DFT results

crystal & symmetry & case & functional & remark & result \\
\hline
rhombohedral SbFeO$_{3}$ & #161 & - & PET-OMat-S (machine-learned potential) & - & volume 13.7 Å3/atom \\
hexagonal WMoSe$_{2}$Te$_{2}$ & #187 & - & DFT (PBE) & - & harmonic mean of the directional hole effective masses 0.585 mₑ \\
PdAuAgIn & R-3m & - & DFT (PBE) & - & volume 18.0 Å3/atom \\
cubic In$_{4}$AsN$_{3}$ & #215 & -1.5% uniaxial strain along [001] & DFT-LDA & - & volume 17.8 Å3/atom \\
hexagonal CsCaBr$_{3}$ (caesium calcium bromide) & #194 & - & PBE+D3(BJ) & - & harmonic mean of the directional hole effective masses 1.486 mₑ \\
C3Si & P-4m2 & - & DFT (PBEsol) & - & elastic stiffness coefficient c$_{33}$ 680.8 GPa; elastic stiffness coefficient c$_{44}$ 308.8 GPa \\
ilmenite cadmium metastannate & #148 & +0.8% uniaxial strain along [0001] & PET-OMAD-S+D3(BJ) (machine-learned potential) & - & volume 12.8 Å3/atom \\
cubic Sn$_{3}$SiGe$_{4}$ & #215 & - & DFT (PBEsol) & - & density of states within about 0.2 eV of the Fermi energy 0.030 states/eV per atom \\
orthorhombic AgAl$_{2}$Au & #65 & - & DFT-LDA & - & density of states within about 0.2 eV of the Fermi energy 0.283 states/eV per atom; ⟨v$_{F}$⟩ 8.667 10⁵ m/s \\
YSc2In2N5 & R-3m & -0.5% biaxial strain in the (11-20) plane & MACE-MPA-0 (machine-learned potential) & - & volume 12.6 Å3/atom \\
tetragonal HfTiO$_{4}$ (hafnium titanate) & #119 & at 20 GPa & PBE+U & - & softest optical mode frequency at q = 0 (negative if unstable) 116.9 cm⁻¹ \\
hexagonal RhCo & #187 & +1.2% biaxial strain in the (10-10) plane & DFT (PBEsol) & without LO-TO splitting & highest Γ-point phonon frequency 263 cm⁻¹ \\